DFT results

Formula, Space group, Case, Theory, Intragrain lattice thermal conductivity along a for a grain size of 100 nm [W/(m·K)], b-axis κ_ph within one 100 nm crystallite [W/(m·K)], Lattice thermal conductivity along the c axis within a single 100 nm grain [W/(m·K)]
IrPTe, Pbca, at 600 K, r2SCAN meta-GGA, 7.9, 8.2, 5.2